DFT results

crystal; space group; system; functional; remark; result
rock-salt MgO; -; Bi replacing Mg, N_defect = 1e20 cm^-3, charge state +3, free-carrier scattering omitted; r²SCAN + T-matrix and Boltzmann transport; "this method missed its lab check on dopants that give free carriers; the defect's scattering is probably a little low"; "mean phonon-defect scattering rate τ⁻¹ at 2 THz from the force-constant perturbation V_K alone 0.29 ns⁻¹; mean phonon-defect scattering rate τ⁻¹ at 3 THz from the force-constant perturbation V_K alone 1.5 ns⁻¹; mean phonon-defect scattering rate τ⁻¹ at 4 THz from the force-constant perturbation V_K alone 3.9 ns⁻¹; mean phonon-defect scattering rate τ⁻¹ at 6 THz from the force-constant perturbation V_K alone 21 ns⁻¹; mean phonon-defect scattering rate τ⁻¹ at 8 THz from the force-constant perturbation V_K alone 140 ns⁻¹; mean phonon-defect scattering rate τ⁻¹ at 12 THz from the force-constant perturbation V_K alone 240 ns⁻¹"
ZnInGaO4; R3m; Au on Ga's site, ordered model, neutral, 1e20 defects/cm³; r²SCAN + T-matrix and Boltzmann transport; "this method missed its lab check; the real, disordered material conducts heat much less well"; mean phonon-defect scattering rate τ⁻¹ at 2 THz from the force-constant perturbation V_K alone 11 ns⁻¹
4H-SiC; -; Cr interstitial, 4H, defect charge +1, N_unpaired = 1, free carriers ignored, 1e20 cm^-3 defects; HSE06 (partly with r²SCAN force constants) + T-matrix and Boltzmann transport; "the same calculation in r2SCAN missed its lab check on dopants that give free carriers; the defect's scattering is probably a little low; leaves out scattering by the defect's spin or reorientation"; "mean phonon-defect scattering rate τ⁻¹ at 2 THz from the force-constant perturbation V_K alone 0.038 ns⁻¹; mean phonon-defect scattering rate τ⁻¹ at 3 THz from the force-constant perturbation V_K alone 0.21 ns⁻¹; mean phonon-defect scattering rate τ⁻¹ at 4 THz from the force-constant perturbation V_K alone 0.73 ns⁻¹; mean phonon-defect scattering rate τ⁻¹ at 6 THz from the force-constant perturbation V_K alone 5.2 ns⁻¹; mean phonon-defect scattering rate τ⁻¹ at 8 THz from the force-constant perturbation V_K alone 60 ns⁻¹; mean phonon-defect scattering rate τ⁻¹ at 12 THz from the force-constant perturbation V_K alone 110 ns⁻¹"
α-Ga2O3; R-3c, No. 167; La replacing Ga, charge state 0, optimized geometry with off-center La, 1E20 defects/cc; r²SCAN + T-matrix and Boltzmann transport; "this method missed its lab check; the change in the bonds probably reaches beyond the atoms calculated"; "mean phonon-defect scattering rate τ⁻¹ at 1.5 THz from the force-constant perturbation V_K alone 1.0 ns⁻¹; mean phonon-defect scattering rate τ⁻¹ at 2 THz from the force-constant perturbation V_K alone 3.8 ns⁻¹; mean phonon-defect scattering rate τ⁻¹ at 3 THz from the force-constant perturbation V_K alone 46 ns⁻¹; mean phonon-defect scattering rate τ⁻¹ at 4 THz from the force-constant perturbation V_K alone 100 ns⁻¹; mean phonon-defect scattering rate τ⁻¹ at 6 THz from the force-constant perturbation V_K alone 70 ns⁻¹; mean phonon-defect scattering rate τ⁻¹ at 8 THz from the force-constant perturbation V_K alone 140 ns⁻¹"
wurtzite GaN; P63mc; interstitial Cl, charge +1, no free-carrier scattering, 1e20 defects/cm³; HSE06 (partly with r²SCAN force constants) + T-matrix and Boltzmann transport; "the same calculation in r2SCAN missed its lab check on dopants that give free carriers; the defect's scattering is probably a little low; rough, as a distortion around the defect is nearly unstable"; "mean phonon-defect scattering rate τ⁻¹ at 1 THz from the force-constant perturbation V_K alone 19 ns⁻¹; mean phonon-defect scattering rate τ⁻¹ at 1.5 THz from the force-constant perturbation V_K alone 410 ns⁻¹; mean phonon-defect scattering rate τ⁻¹ at 2 THz from the force-constant perturbation V_K alone 73 ns⁻¹; mean phonon-defect scattering rate τ⁻¹ at 3 THz from the force-constant perturbation V_K alone 25 ns⁻¹; mean phonon-defect scattering rate τ⁻¹ at 4 THz from the force-constant perturbation V_K alone 68 ns⁻¹; mean phonon-defect scattering rate τ⁻¹ at 6 THz from the force-constant perturbation V_K alone 84 ns⁻¹"
bixbyite In2O3; Ia-3, No. 206; Ni interstitial, q = +2, S = 2/2, without phonon–carrier scattering, n_def = 1×10²⁰ cm⁻³; PBEsol (partly with r²SCAN force constants) + T-matrix and Boltzmann transport; "the same calculation in r2SCAN missed its lab check on dopants that give free carriers; the defect's scattering is probably a little low; leaves out scattering by the defect's spin or reorientation"; "mean phonon-defect scattering rate τ⁻¹ at 0.5 THz from the force-constant perturbation V_K alone 0.051 ns⁻¹; mean phonon-defect scattering rate τ⁻¹ at 1 THz from the force-constant perturbation V_K alone 0.91 ns⁻¹; mean phonon-defect scattering rate τ⁻¹ at 1.5 THz from the force-constant perturbation V_K alone 5.6 ns⁻¹; mean phonon-defect scattering rate τ⁻¹ at 2 THz from the force-constant perturbation V_K alone 23 ns⁻¹; mean phonon-defect scattering rate τ⁻¹ at 3 THz from the force-constant perturbation V_K alone 85 ns⁻¹; mean phonon-defect scattering rate τ⁻¹ at 4 THz from the force-constant perturbation V_K alone 93 ns⁻¹"
zinc-blende GeSi; F-43m; S on Ge's site, ordered model, neutral, 1e20 defects/cm³; HSE06 (partly with r²SCAN force constants) + T-matrix and Boltzmann transport; "the same calculation in r2SCAN missed its lab check; rough, as its electronic state depends on the k-points; the real, disordered material conducts heat much less well; rough, as a distortion around the defect is nearly unstable; the force constants are rough"; "mean phonon-defect scattering rate τ⁻¹ at 0.5 THz from the force-constant perturbation V_K alone 1.5 ns⁻¹; mean phonon-defect scattering rate τ⁻¹ at 1 THz from the force-constant perturbation V_K alone 88 ns⁻¹; mean phonon-defect scattering rate τ⁻¹ at 1.5 THz from the force-constant perturbation V_K alone 440 ns⁻¹; mean phonon-defect scattering rate τ⁻¹ at 2 THz from the force-constant perturbation V_K alone 130 ns⁻¹; mean phonon-defect scattering rate τ⁻¹ at 3 THz from the force-constant perturbation V_K alone 98 ns⁻¹; mean phonon-defect scattering rate τ⁻¹ at 4 THz from the force-constant perturbation V_K alone 93 ns⁻¹"
C; Fd-3m; Cr on C's site, charge -1, 1 unpaired electron, no free-carrier scattering, 1e20 defects/cm³; r²SCAN + T-matrix and Boltzmann transport; "this method missed its lab check on dopants that give free carriers; leaves out scattering by the defect's spin or reorientation; rough, as its electronic state depends on the k-points"; "mean phonon-defect scattering rate τ⁻¹ at 4 THz from the force-constant perturbation V_K alone 0.35 ns⁻¹; mean phonon-defect scattering rate τ⁻¹ at 6 THz from the force-constant perturbation V_K alone 1.9 ns⁻¹; mean phonon-defect scattering rate τ⁻¹ at 8 THz from the force-constant perturbation V_K alone 7.1 ns⁻¹; mean phonon-defect scattering rate τ⁻¹ at 12 THz from the force-constant perturbation V_K alone 160 ns⁻¹; mean phonon-defect scattering rate τ⁻¹ at 16 THz from the force-constant perturbation V_K alone 180 ns⁻¹; mean phonon-defect scattering rate τ⁻¹ at 24 THz from the force-constant perturbation V_K alone 100 ns⁻¹"
cubic GaAs; -; Cl interstitial, N_defect = 1e20 cm^-3, charge state +1, free-carrier scattering omitted; r²SCAN + T-matrix and Boltzmann transport; "this method missed its lab check on dopants that give free carriers; the defect's scattering is probably a little low; rough, as an atom is too loosely held to be harmonic"; "mean phonon-defect scattering rate τ⁻¹ at 0.5 THz from the force-constant perturbation V_K alone 0.025 ns⁻¹; mean phonon-defect scattering rate τ⁻¹ at 1 THz from the force-constant perturbation V_K alone 0.70 ns⁻¹; mean phonon-defect scattering rate τ⁻¹ at 1.5 THz from the force-constant perturbation V_K alone 31 ns⁻¹; mean phonon-defect scattering rate τ⁻¹ at 2 THz from the force-constant perturbation V_K alone 67 ns⁻¹; mean phonon-defect scattering rate τ⁻¹ at 3 THz from the force-constant perturbation V_K alone 52 ns⁻¹; mean phonon-defect scattering rate τ⁻¹ at 4 THz from the force-constant perturbation V_K alone 15 ns⁻¹"
wurtzite ZnO; P63mc; Br on O's site, charge +1, no free-carrier scattering, 1e20 defects/cm³; HSE06 (partly with r²SCAN force constants) + T-matrix and Boltzmann transport; "the same calculation in r2SCAN missed its lab check on dopants that give free carriers; the defect's scattering is probably a little low; the longest shear waves are probably too slow"; "mean phonon-defect scattering rate τ⁻¹ at 0.5 THz from the force-constant perturbation V_K alone 0.0083 ns⁻¹; mean phonon-defect scattering rate τ⁻¹ at 1 THz from the force-constant perturbation V_K alone 0.18 ns⁻¹"
cubic ZnTe; -; Al replacing Zn, N_defect = 1e20 cm^-3, charge state +1, free-carrier scattering omitted; HSE06 (partly with r²SCAN force constants) + T-matrix and Boltzmann transport; "the same calculation in r2SCAN missed its lab check on dopants that give free carriers; the defect's scattering is probably a little low"; "mean phonon-defect scattering rate τ⁻¹ at 0.5 THz from the force-constant perturbation V_K alone 0.014 ns⁻¹; mean phonon-defect scattering rate τ⁻¹ at 1 THz from the force-constant perturbation V_K alone 0.35 ns⁻¹; mean phonon-defect scattering rate τ⁻¹ at 1.5 THz from the force-constant perturbation V_K alone 5.5 ns⁻¹; mean phonon-defect scattering rate τ⁻¹ at 2 THz from the force-constant perturbation V_K alone 14 ns⁻¹"
zinc-blende InP; F-43m, No. 216; Al interstitial, charge state +2, 1 unpaired electron, free-carrier scattering neglected, defect concentration 1 × 10²⁰ cm⁻³; r²SCAN + T-matrix and Boltzmann transport; "this method missed its lab check on dopants that give free carriers; the defect's scattering is probably a little low; leaves out scattering by the defect's spin or reorientation"; "mean phonon-defect scattering rate τ⁻¹ at 0.5 THz from the force-constant perturbation V_K alone 0.011 ns⁻¹; mean phonon-defect scattering rate τ⁻¹ at 1 THz from the force-constant perturbation V_K alone 0.55 ns⁻¹; mean phonon-defect scattering rate τ⁻¹ at 1.5 THz from the force-constant perturbation V_K alone 20 ns⁻¹; mean phonon-defect scattering rate τ⁻¹ at 2 THz from the force-constant perturbation V_K alone 73 ns⁻¹; mean phonon-defect scattering rate τ⁻¹ at 3 THz from the force-constant perturbation V_K alone 85 ns⁻¹"